Computed values

formula	symmetry	measured	theory	remark	result
Fe2 Ge2 Mg1	I4/mmm, #139	-	r²SCAN	-	maximum local magnetic moment 2.44 μ_B; μ0M 0.68 T; modulus of the electron spin polarization P(EF) 5 %; ferromagnetic stabilization energy relative to the lowest competing magnetic order 23.2 meV per magnetic atom
Ag1 Bi5 Ca5 Mn2	C2, #5	-	r²SCAN+rVV10	-	maximum local magnetic moment 4.14 μ_B; μ0M 0.00 T; ferromagnetic stabilization energy relative to the lowest competing magnetic order -64.6 meV per magnetic atom
N1 O1	Cmcm, #63	-	r²SCAN+D4	-	maximum local magnetic moment 0.23 μ_B; μ0M 0.00 T; modulus of the electron spin polarization P(EF) 0.0 %; ferromagnetic stabilization energy relative to the lowest competing magnetic order -3 meV per magnetic atom
Cl2 Fe1	I4̄2d, #122	Cl2 Fe1 (hexagonal, R-3m): ordered moment = 4.4 μB (for Fe, neutron diffraction); Cl2 Fe1 (phase not stated): saturation magnetisation = 0.758 T (single crystal, along c, 1.3 K, field-induced saturation of a metamagnet)	r²SCAN+U	-	maximum local magnetic moment 3.50 μ_B; μ0M 0.00 T; ferromagnetic stabilization energy relative to the lowest competing magnetic order -25.9 meV per magnetic atom
Mn3 Pd1 Rh3 Sn1	R3m, #160	-	r²SCAN+rVV10	-	maximum local magnetic moment 4.03 μ_B; μ0M 1.38 T; modulus of the electron spin polarization P(EF) 55 %; ferromagnetic stabilization energy relative to the lowest competing magnetic order 26.9 meV per magnetic atom
Fe1 Hf1 Rh2	Fm3̄m, #225	-	r²SCAN	the magnetic order is undecided	maximum local magnetic moment 3.39 μ_B; μ0M 0.76 T; modulus of the electron spin polarization P(EF) 71 %; ferromagnetic stabilization energy relative to the lowest competing magnetic order 2 meV per magnetic atom
Se4 Sr1 U2	I4̄2d, #122	-	PBE	-	maximum local magnetic moment 2.56 μ_B; μ0M 0.40 T; modulus of the electron spin polarization P(EF) 100 %; ferromagnetic stabilization energy relative to the lowest competing magnetic order 65 meV per magnetic atom
Gd3 Mg5 Tl4	P2/m, #10	-	r²SCAN	-	maximum local magnetic moment 7.29 μ_B; μ0M 0.00 T; modulus of the electron spin polarization P(EF) 0.0 %; ferromagnetic stabilization energy relative to the lowest competing magnetic order -30.5 meV per magnetic atom